Calculated properties

crystal; symmetry; system; method; remark; result; expt.
NbSSe; -; sheet; DFT-PBEsol; -; "average nearest-neighbor distance ⟨d_NN⟩ 2.499 Å; geometric thickness (center to center of the outermost atoms) 3.220 Å; unit cell dimension a 3.361 Å; mean bond length between the Nb site and its 6 nearest neighbours 2.523 Å"; -
RuCo3Si8; C2/m; -; r²SCAN+rVV10; -; average volume per atom 13.0 Å³/atom; -
BaSrCoNiO₅; Pmmm; at 2 GPa; DFT-PBE; -; "distance from Ba to its farthest first-shell neighbor 2.781 Å; dilatation ΔV/V -1.639 %"; -
zinc-blende CdTe; F-43m; -1.5% uniaxial strain along [111]; DFT-PBEsol; -; calculated smallest direct gap 0.438 eV; unstrained CdTe (zincblende, F-43m): band gap 1.56 eV (300 K)
ordered Hg₀.₂₅Zn₀.₇₅S₀.₅Se₀.₅; Pmm2; -; PBEsol+D3(BJ); without LO-TO splitting; highest Γ-point phonon frequency 323 cm^-1; -
Ge3Si; R3m; -; DFT (r2SCAN); -; average volume per atom 22.1 Å³/atom; -
Ru4Ir3; P3m1; at 12 GPa; DFT-PBEsol; -; N(E) within ~0.4 eV of E_F 0.827 states/eV per atom; -
Na₄BN₂Cl; P4/mmm; -; HSEsol; -; calculated E_g 2.05 eV; -
ordered AlAs₀.₇₅Sb₀.₂₅; Pmm2; -1.6% biaxial strain in the (100) plane; DFT-PBE; doubtful; one-third of the trace of the high-frequency dielectric tensor 10.32; -
TiCo₂Be; Fm3̄m; -; DFT-PBEsol; -; average volume per atom 10.5 Å³/atom; -
HfPtS4; P2/m; -2.4% biaxial strain in the (100) plane; rev-vdW-DF2; -; "unit cell dimension a 5.862 Å; cell parameter along the b axis 3.521 Å; lattice parameter c 5.768 Å; density 7.005 g/cc; average nearest-neighbor distance ⟨d_NN⟩ 2.444 Å; minimum first-shell distance around Pt 2.416 Å"; -
Ge8S2Se5Te; Pm; +2% uniaxial strain along [100]; rev-vdW-DF2; -; "distance from Te to its farthest first-shell neighbor 2.789 Å; mean ε_trans -0.621 %"; -